DFT results

[rSCAN] Mg2Be2Se3Te (R3m): E_form = -0.95 eV atom⁻¹
[HSEsol] Zn3InGaO6 (R3m): calculated minimum direct band gap = 2.696 eV
[r2SCAN] Co3ScB2 (P6/mmm), uniaxially strained by +3% along [11-20]: unit-cell parameter c = 2.865 Å, density = 6.633 g cm⁻³, average nearest-neighbor distance ⟨d_NN⟩ = 2.153 Å, min. Co–1NN distance = 2.017 Å, longest Co bond length in the first coordination shell = 2.028 Å, average strain perpendicular to the loading direction = -0.816 %; vs lab value: unstrained Co3ScB2 (P6/mmm): c = 2.997 Å (298 K)
[rev-vdW-DF2] cinnabar (HgS), (0001)-plane biaxial strain: +1%: lowest zone-centre optic mode frequency (negative when imaginary) = 36.65 1/cm